Crystal  Space group  System  Theory  Phonon-limited resistivity at 300 K [μΩ cm]
orthorhombic Ti3Mo2Zn  Cmmm, no. 65  -  DFT-PBEsol  26
α-VIr  -  -  DFT-PBEsol  21
orthorhombic TaWCN  Pmn2_1, no. 31  -  DFT (r2SCAN)  33
hexagonal ordered Ta0.5Nb0.5N  P-6, no. 174  at the lattice parameters of TaWN2  DFT (r2SCAN)  15